Simulation summary

beta-Si3N4 [P63/m], interstitial O, charge -2, no free-carrier scattering, 1e20 defects/cm³, averaged over directions
functional: r2SCAN + T-matrix and Boltzmann transport
remark: this method missed its lab check on dopants that give free carriers; the defect's scattering is probably a little low; this method makes the pure crystal's conductivity far too high
added thermal resistivity at 300 K: 3.9 m K/kW